Computed values

| formula | symmetry | case | theory | remark | result |
|---|---|---|---|---|---|
| amorphous oxide with a metal composition of In:Ga:Zn = 1:1:2 | - | O atom (neighbours Ga at 1.94 Å (which has 4 O), Zn at 2.00 Å (4 O), Zn at 2.02 Å (3 O), Zn at 2.04 Å (4 O); 2.5 Å from the defect) at an O vacancy (charge 0; the missing O was bonded to 2 In and 2 Zn; nearest metals Zn at 1.6 Å, In at 1.9 Å, In at 2.4 Å, Zn at 2.6 Å and Ga at 3.3 Å), convolved with a 1 eV broadening function, energies calibrated on the observed peak of ZnO | LAK with a full core hole on r²SCAN geometries | such values missed their lab check; a learned potential made the glass | E_onset (O K-edge, σ = 0.25 Mb) 532.34 eV; O K-edge absorption centroid position in the 528–548 eV window 538.50 eV; O K-edge XANES peak energy (peak 1 of 2) 534.5 eV; energy of the 2nd of 2 maxima in the oxygen K-edge X-ray absorption spectrum 544.8 eV |
| a-InZnO (In:Zn = 5:1) | - | O atom (bonded to 3 In and 1 Zn; 2.27 Å from the defect) at interstitial H (charge -1; as H on metal; nearest metals In at 1.8 Å, Zn at 1.9 Å, In at 2.8 Å, Zn at 2.9 Å and In at 2.9 Å) | LAK on r²SCAN geometries | such values missed their lab check; a learned potential made the glass; usually not the lowest form at this charge; the sign means little, as η is near 1 | nuclear quadrupole coupling constant C_Q of ¹⁷O 2.62 MHz |
| reaction Co(CO)4(g) + SiH3N(CH3)2(g) → CoSi(s) + CH3NCH2(g) + 4 CO(g) + 2 H2(g) | - | - | rev-vdW-DF2 | this method missed its lab check, putting depositions too far uphill | ΔE_rxn (electronic) 2.45 eV; reaction Gibbs energy at 200 °C with all gaseous species at partial pressures of 1 bar -0.97 eV; reaction Gibbs energy at 300 °C with all gaseous species at partial pressures of 1 bar -1.59 eV; reaction Gibbs energy at 400 °C with all gaseous species at partial pressures of 1 bar -2.21 eV |
| zinc-blende GaAs | F-43m | S migration by the interstitial mechanism, path: the lowest for long-range travel, charge 0 | HSE06 | the same calculation in r2SCAN missed its lab check | volume of migration, defined as +∂Em/∂p 3.3 Å3; strain derivative of the migration barrier for biaxial strain in the (001) plane (tensile positive), minimum over orientations -40 meV/%; highest slope of migration energy vs. tensile biaxial strain in the (001) plane among hop orientations 29 meV/%; lower limit over orientations of the slope of hopping barrier versus tensile strain, uniaxial loading along [110] -42 meV/%; max. dE_m/dε over orientations (uniaxial stress ∥ [110], tensile ε > 0) 70 meV/% |
| clean (001)-oriented monoclinic HfO₂ surface | - | surface Hf atom (bonded to 6 O, and to Cl of the adsorbate; 1.0 Å below the adsorbate-free surface's top heavy atom) beside reacted TaCl5 (split into Cl4Ta (on Hf and O) and Cl (on Hf)), surface coverage 0.95 nm⁻² | r²SCAN ΔSCF on r²SCAN+rVV10 geometries | its lab check passed, but had no case like this; the surface is metastable, as it has a lower form; other products may be lower; less sure for a transition metal in a compound | Hf 4f7/2 binding energy shift relative to the substrate peak 0.33 eV; initial-state component of the Hf 4f7/2 binding energy shift with respect to the substrate line 0.30 eV; Hf 4f7/2 XPS shift due to final-state effects, measured from the substrate's own peak 0.03 eV |
| α-cristobalite SiO₂(101) with a single-silanol density of 4.9 nm⁻² | - | band of the antisymmetric deformation of CH3 bonded to N (12 modes per cell) at the reacting site after the step O-SiMe3* + Sn(NMe2)4 → O-Sn(NMe2)3* + SiMe3(NMe2) (earlier: SiMe3(NMe2) binds at O-H and loses NMe2 as HNMe2), cell area 1.6 nm² | r²SCAN+rVV10 | not checked against measurements; the product may have lower forms | infrared intensity per cell for polarization perpendicular to the surface 29 km/mol |
| Si dangling bond (backed by three O) with added S near the interface of SiO2 on Si0.75Ge0.25(001) strained to Si | - | in the amorphous SiO₂, 3.6 Å away from interface 2 | HSE06 | one site in one model; this method missed its lab check | A_iso(33S) of the atom with the highest spin population, q = 0 8.3 MHz |
| HfSiO4 | I41/amd | N on O's site next to P on Si's site, charge -2 | r²SCAN | - | O Bader charge (mean of 3 atoms, 3.3 Å from defect centre) -1.47 e; atoms-in-molecules (AIM) charge of one hafnium atom 3.4 Å from the defect's center 2.71 e; atoms-in-molecules (AIM) charge of one oxygen atom 3.5 Å from the defect's center -1.50 e; atoms-in-molecules (AIM) charge of one oxygen atom 3.7 Å from the defect's center -1.49 e; atoms-in-molecules (AIM) charge of one hafnium atom 4.1 Å from the defect's center 2.66 e; atoms-in-molecules (AIM) charge of one oxygen atom 4.3 Å from the defect's center -1.50 e |
| the reaction Si3H8* → SiH3SiH2SiH2* + H* on Si-terminated tetragonal MoSi2(112) precovered with 2.4 (CH3)3CN per nm² | - | 1.65 nm² cell | r²SCAN+rVV10//rev-vdW-DF2 | the same calculation in rev-vdW-DF2 missed its lab check on clean surfaces' barriers; the clean surface's cell may differ in width | TS energy shift, covered minus clean surface, gas-referenced 0.72 eV |
| HfO₂:Y (Pca2₁, 12.5% cation-site substitution, 3.12% of O sites vacant for charge balance) | - | epitaxial constraint: polar phase (111), biaxial strain 0%, orientation of lowest energy for this phase, 1 SQS, Hf₂₈Y₄O₆₂ | r²SCAN+rVV10 | - | mean Bader charge on Y atoms 2.25 e; mean Bader charge on Hf atoms 2.72 e; mean Bader charge on O atoms -1.38 e |
| AlAs (F-43m) with Mg on 3.12% of the Al sites (6.8×10²⁰ cm⁻³) | - | periodic array of neutral dopants, at the undoped r2SCAN lattice, no spin-orbit coupling | r²SCAN | not checked against measurements | M_rms·V_cell for dopant scattering of holes (q = 0.55 Å⁻¹, states 0.17 eV from Ev) 58 eV Å³ |
| decomposition of *HCOOH to *HCO and *OH on CO-modified Ru(0001) (CO coverage 5.9 nm⁻²) | - | surface cell area 1.02 nm² | harmonic transition-state theory on RPBE//rev-vdW-DF2 | the reactant is unbound in this method, so this means little | base-10 logarithm of the forward reaction rate constant in s⁻¹ at 200 °C 8.1; base-10 logarithm of the forward reaction rate constant in s⁻¹ at 300 °C 8.9; base-10 logarithm of the forward reaction rate constant in s⁻¹ at 400 °C 9.5 |
| Cl diffusion along the coincidence interface of Ir(111) with N-terminated wurtzite AlN(000-1) | - | matched at 4:3 surface cells, rotated by 30°, AlN strained by 1% and 1% | r²SCAN | this method missed its lab check; an idealized interface | Cl interstitial(cy) migration barrier along [1̄01] 1.49 eV; Cl interstitial(cy) migration barrier along [12̄1] 1.49 eV |
| Al(100) surface carrying 18.9 adsorbed sulfur atoms per nm², with no termination before adsorption | - | reaction S(g) → S(surface), 1.27 nm² surface cell | RPBE//r²SCAN+rVV10 | r2SCAN+rVV10 missed its lab check; a rebuilt layer, which a real surface needn't reach | average reaction energy from zero to this coverage -4.44 eV |
| CH₃OH* on I-precovered Mo(321), 5.4 I nm⁻² | - | surface cell area 1.11 nm² | optB88-vdW//rev-vdW-DF2 | the same calculation in rev-vdW-DF2 missed its lab check on clean surfaces | chemisorption or physisorption energy (negative if bound) -0.48 eV; change in E_ads with respect to the pristine surface (positive = less strongly bound) 0.57 eV |
| a-InGaO (In:Ga = 2:1) | - | O atom (bonded to 2 In and 1 Ga; to 2 In and 2 Ga without the defect; 3.40 Å from the defect) at interstitial H (charge -1; as a hydroxyl; nearest metals In at 2.8 Å, In at 2.9 Å, Ga at 2.9 Å, In at 3.0 Å and In at 3.1 Å) | r²SCAN | such values missed their lab check; a learned potential made the glass; metals trap two of the electrons, and in HSE06 such forms are almost never as stable as charge +1; includes a lasting rearrangement of the glass; the sign means little, as η is near 1 | nuclear quadrupole coupling constant C_Q of ¹⁷O -4.66 MHz; EFG asymmetry parameter η 0.94 |
| a-MgSiO₃ | - | reaction Si-O + HCl → Si-Cl + H-O of one molecule with one Si-O bond, scission of one typical 1.6 Å bond, first shell of attacked Si: 4 O, of departing O: 1 Si + 2 Mg, O-centered angles involving this bond 103° and 137° | r²SCAN+rVV10 | this method missed its lab check on reaction energies; a learned potential made the glass; other bonds change too; the search is unsure in glasses with a metal; the molecule splits at another bond first; counted from a lower form of the glass | change in Gibbs free energy on reaction at 1 bar per gaseous species and 25 °C 0.93 eV; change in Gibbs free energy on reaction at 1 bar per gaseous species and 400 °C 1.52 eV; change in Gibbs free energy on reaction at 1 bar per gaseous species and 900 °C 2.27 eV |
| IrF6 adsorbed on Ir(100) | - | - | optB88-vdW//rev-vdW-DF2 | the same calculation in rev-vdW-DF2 missed its lab check | chemisorption or physisorption energy (negative if bound) -2.58 eV; energy of formation from Ir(s), HF(g) and H₂(g) 3.01 eV |
| a-Al₂O₃ (7.2 F/nm²) | - | surface F atom (bonded to 2 Al; level with the adsorbate-free surface's top heavy atom) beside reacted SiHCl3 (split into Cl2HSi (on O) and Cl (on Al)), surface coverage 0.90 nm⁻² | r²SCAN ΔSCF on r²SCAN+rVV10 geometries | its lab check passed, but had no case like this; one small patch, and a learned potential made the glass; the surface is metastable, as it has a lower form; other products may be lower | F 1s core ionization energy (relative to the vacuum level of the surface with no adsorbate, calibrated using one experimental peak) 692.54 eV |
| 4H-SiC | P63mc | B on C's site next to Ga on Si's site, 4H polytype, charge -1, spin 1/2, on the hexagonal site of Si and the quasi-cubic site of C, about Cs symmetry, nucleus: Si with 3 C at 1.89 to 1.90 Å and 1 B at 1.91 Å, 1.91 Å from the atom with the most spin | PBEsol on HSE06 geometries | - | atomic spin population (Voronoi partitioning) 0.014 electrons |
| zinc-blende InP | F-43m | Pd on In's site, net spin 2 μB at charge -1 and 1 μB at charge -2 | DD-r²SCAN | the spin is unsure; from an extrapolated curve; such barriers missed their lab check, and real ones can be far lower | classical electron capture barrier at charge -1 from the configuration coordinate diagram 0.00 eV; classical barrier for hole capture at charge state -2 (configuration-coordinate diagram) 1.86 eV |
| boron nitride | F4̄3m, No. 216 | (C_B + Si_B) complex, charge +1, spin 1/2, about Cs symmetry, nucleus: C with 3 N at 1.45 Å, part of the defect and with the most spin | DD-PBE0 on HSE06 geometries | this charge is never the stable one | ¹³C isotropic hyperfine parameter a_iso 181 MHz; ¹³C anisotropic hyperfine parameter b (A∥ = a + 2b) 79.4 MHz; atomic spin population (Voronoi partitioning) 0.610 electrons |
| bare (110)-oriented RuAl surface | - | ordered monolayer of the alkyne C10H18 (R-C≡CH → RCC* + ½ H2, R = octyl), surface density 3.19 molecules per nm², 2 in each cell | rev-vdW-DF2 | not checked against measurements; r2SCAN+rVV10's magnetism here may be an artefact | energy change per molecule on reaction of the gas with the uncoated surface (negative if energy is released) -2.69 eV; reaction energy per unit area relative to the uncoated surface and gas-phase molecules (negative = favorable) -8.6 eV/nm²; work function of the bare surface 4.96 eV |
| a single B adatom on bare tetragonal W2N(001), of the β-Mo2N type | - | - | rev-vdW-DF2 | the surface is metastable, as it has a lower form | shortest distance to an N atom at the transition state of the lowest-barrier hop 2.05 angstrom; vertical distance above the clean surface's outermost atom at the saddle of the minimum-barrier hop 1.22 angstrom; Bader charge in the transition state (TS) of the easiest hop -0.34 e; size of the adatom's Hirshfeld spin moment at the activated state of the easiest hop 0.00 Bohr magnetons |
| AlN(101̄0) surface with every topmost Al capped by one OH and every topmost N by one H | - | Hf atom (in C8H25HfN4; bonded to 4 N, and to 2 O of the surface) of reacted Hf(NMe2)4 (split into C6H18HfN3 (on O) and C2H7N (with H from the slab, with no bond to the surface)), surface coverage 1.08 nm⁻² | r²SCAN on r²SCAN+rVV10 geometries | the surface is metastable, as it has a lower form; other products may be lower | ground-state QTAIM charge of Hf 2.48 e; Q_Bader of Hf (final state, incl. core-hole charge) 2.50 e; extra electrons in the adsorbate's Bader volumes with the core hole relative to the ground state (overestimate of charge transfer) 0.23 |
| Ni segregated at the Σ3 (112)[11̄0] symmetric tilt grain boundary in fcc Rh | - | solute coverage of one atom per 0.71 nm² | PBEsol | the same calculation in r2SCAN missed its lab check | minimum segregation energy over all sites, relative to a substitutional site in bulk Rh (negative if bound) -0.18 eV |
| amorphous In-Ga-Zn oxide (In:Ga:Zn = 2:1:2) | - | O atom (bonded to 2 In, 1 Ga and 1 Zn at 1.91 to 2.28 Å), defect-free, quenched sample 7 | r²SCAN with semicore states | such values missed their lab check; a learned potential made the glass | nuclear quadrupole coupling constant C_Q of ¹⁷O 1.76 MHz |
| gas-phase ligand exchange Co(tmeda)Cl2 + Zn(C2H5)2 → Co(tmeda)(C2H5)Cl + Zn(C2H5)Cl | - | tmeda: tetramethylethylenediamine | ωB97X-D3(BJ) | - | Co–Cl interatomic distance for the bond that reacts in the first reactant 2.21 angstrom; Mayer bond order of the first reactant's reacting cobalt–chlorine bond 0.85; Hirshfeld charge of Co in the first reactant 0.26 e; second reactant's reacting Zn–C bond length 1.96 angstrom; Mayer bond order of the second reactant's reacting zinc–carbon bond 0.97; q(Zn) (Hirshfeld, second reactant) 0.48 e |
| B replacing one Si atom near the interface of the Si₃N₄/Si(001) stack after H addition | - | 3.8 Å from interface 1 on the Si side | r²SCAN | one site in one model; this method missed its lab check | r(B-H) at charge 0 1.232 angstrom; harmonic B-H stretch wavenumber, charge state 0 2248 cm-1; anharmonic boron-hydrogen stretching wavenumber, charge 0 2111 cm-1; harmonic vibrational frequency of the B-D stretch, charge 0 1657 cm-1; anharmonic B-deuterium stretching vibrational frequency in the 0 charge state 1582 cm-1 |
| amorphous oxide with a metal composition of In:Ga:Zn = 5:1:6 | - | O atom (bonded to 1 In and 2 Zn; to 2 In and 2 Zn without the defect; 3.49 Å from the defect) at an O vacancy with one H 3.2 Å away (charge -1; as H on metal; the missing O was bonded to 1 In, 1 Ga and 1 Zn; the metals nearest to the vacant site are In at 1.7 Å, In at 2.0 Å, In at 2.3 Å, Zn at 2.3 Å and Zn at 3.7 Å) | LAK on r²SCAN geometries | such values missed their lab check; a learned potential made the glass; the structure isn't a minimum in HSE06; metals trap two of the electrons, and in HSE06 such forms are almost never as stable as charge +1 | nuclear quadrupole coupling constant C_Q of ¹⁷O 2.73 MHz |
| hafnium zirconate | Pc, No. 7 | (W_Hf + Hᵢ) complex, polar orthorhombic phase, Hf and Zr in alternate (001) planes, charge -2, C1 symmetry, local vibrational mode: the highest of 3, mainly a stretch of W-H | PBEsol at r²SCAN's lattice | - | harm. freq. 1912 cm-1 |
| Ni₂Al₃ | P3̄m1, No. 164 | free-standing [101̄0] NW (diameter 0.47 nm), 9 atoms per unit cell, composition Al₅Ni₄, T = 300 K, transport along the wire axis | PBEsol on rescaled r²SCAN geometries | not checked against measurements; partly reconstructed from the ideal cut; functionals differ widely on its moments; its moments gain little, and may vanish with more k-points | Sharvin conductance at a Fermi-level offset of -0.2 eV 2.06 G₀; Sharvin conductance at a Fermi-level offset of -0.1 eV 2.67 G₀; Sharvin conductance at a Fermi-level offset of +0.1 eV 2.36 G₀; Sharvin conductance at a Fermi-level offset of +0.2 eV 2.08 G₀ |